{"compound": "amorphous SiO2 with 4.1 Si-CH3 per nm²", "system": "etch step (*O)3Si(CH3) + HF(g) + H2O(g) → (*O)2SiF(CH3) + *OH + H2O(g) (HF breaking the Si-O back bond, with H2O as the proton's relay), at the Si that starts bonded to O at 1.61, O at 1.64, O at 1.66 and C at 1.84 Å, whose 1.66 Å bond breaks, 1.45 nm² cell", "method": "HSE06-D3(BJ)//r2SCAN+rVV10 with a CCSD(T) cluster correction", "remark": "not checked against measurements; a better way to the gas may need less; may include the release of crowding strain; one patch of a glass that a learned potential made; one site of one small amorphous model", "E_des of the gaseous product [eV]": 0.61}
{"compound": "Si(111) with one H on each top Si atom", "system": "etch step (*Si)SiF3 + HCl(g) → *SiH + SiClF3(g) (HCl breaking the last Si-Si back bond; once the site has reacted with 2 HF), 1.15 nm² supercell", "method": "r2SCAN+rVV10", "remark": "not checked against measurements; a better way to the gas may need less; other bonds change too; the product probably lies well above its usual form", "energy to desorb the gaseous product [eV]": 0.25}
{"compound": "β-Si3N4(0001) with 6.0 NH2 and 6.0 NH per nm²", "system": "reaction N-H* + Ta(NtBu)(NEt2)3 → N-Ta(NtBu)(NEt2)2* + HNEt2 (first ligand exchange), 1.50 nm² cell", "method": "rev-vdW-DF2//r2SCAN+rVV10", "remark": "not checked against measurements; includes a rearrangement after desorption", "desorption energy of the volatile product [eV]": -0.60}
{"compound": "Cl-passivated Si(001)-(2×1)", "system": "reaction Ge2H6(g) + Cl* → GeH3* + GeH3Cl(g) (exchange with a surface group; the two bonds swap partners) at a surface Ge atom next to Si, 2.36 nm² supercell", "method": "RPBE//r2SCAN+rVV10", "remark": "not checked against measurements; includes a rearrangement after desorption", "desorption energy of the volatile product [eV]": -1.19}
{"compound": "chlorinated monoclinic HfO2(-111), with 2.3 terminal Cl and 6.9 bridging Cl per nm²", "system": "etch step *HfCl2 + *O + HF(g) + H2O(g) → *HfCl2-F + *O-H + H2O(g) (HF splitting its H-F bond over HfCl2 and O, with H2O as the proton's relay), at a site where one Hf atom starts bonded to O at 1.98, O at 2.03, O at 2.06, O at 2.17, O at 2.31, Cl at 2.42, Cl at 2.73 Å, 1.31 nm² cell", "method": "ωB97M-V//r2SCAN+rVV10", "remark": "not checked against measurements; a better way to the gas may need less; includes the strain of a crowded layer", "energy to desorb the gaseous product [eV]": 0.75}